Simulation summary

## ordered Hf₀.₅Ti₀.₅Nb₂ (P-1, #2)
r²SCAN results
plasma frequency ω_p: 5.27 eV
rms band velocity at the Fermi level: 3.88 ×10⁵ m/s
ρλ: 7.32 ×10⁻¹⁶ Ω m²
lowest Drude plasma frequency: 4.41 eV
largest principal plasma frequency: 5.78 eV
ρ_0λ along the best axis: 6.15 ×10⁻¹⁶ Ω m²

## intermetallic BaMg₆Zn₂ (P4/mmm, #123)
r²SCAN results
electric field gradient V_zz at Ba: 4.50 ×10²¹ V/m²
Ba-site field-gradient asymmetry parameter: 0.00
magnitude of C_Q(Ba): 25.7 MHz
highest zero-field quadrupole resonance frequency of the Ba nuclei: 12.8 MHz
electric field gradient V_zz at Zn: -0.66 ×10²¹ V/m²
Zn-site field-gradient asymmetry parameter: 0.00

## Ba2Au4ZnIn3 (P-4m2)
r²SCAN results
imaginary part of the interband dielectric function at 0.5 eV: 50
imaginary part of the interband dielectric function at 0.75 eV: 33
imaginary part of the interband dielectric function at 1 eV: 34
imaginary part of the interband dielectric function at 1.25 eV: 27
imaginary part of the interband dielectric function at 1.5 eV: 29
imaginary part of the interband dielectric function at 2 eV: 17

## intermetallic YScMg₂Ag₄ (R-3m, #166)
r²SCAN results
electric field gradient V_zz at Mg: 0.14 ×10²¹ V/m²
Mg-site field-gradient asymmetry parameter: 0.00
magnitude of C_Q(Mg): 0.686 MHz
highest zero-field quadrupole resonance frequency of the Mg nuclei: 0.206 MHz

## barium molybdenum oxide Ba₃MoO₆ (C2/m, #12)
r²SCAN results
44 component of the elastic stiffness tensor in Voigt notation: 36.3 GPa
55 component of the elastic stiffness tensor in Voigt notation: 44.1 GPa
66 component of the elastic stiffness tensor in Voigt notation: 7.8 GPa
15 component of the elastic stiffness tensor in Voigt notation: 7.8 GPa
25 component of the elastic stiffness tensor in Voigt notation: -10.6 GPa
35 component of the elastic stiffness tensor in Voigt notation: -19.6 GPa

## C₄H₁₈N₂O₉P₂ (P-1, #2)
r²SCAN+rVV10 results
electron mass 21° off the ab-plane normal: 0.69 m0
conduction-band effective mass 23° off the ac-plane normal: 1.0 m0
electron effective mass along a direction 11° from [100]: 1.5 m0

## Y3Cu2In9 (Immm)
r²SCAN results
worst-axis resistivity scaling figure of merit ρ_0 × λ: 34.2 ×10⁻¹⁶ Ω m²

## hafnium niobium nitride Hf₂NbN₃ (C2/m, #12)
r²SCAN results
L* (CIELAB colour): 90
CIELAB red-green coordinate a*: -1
b* value: 7
C* (CIELAB color): 7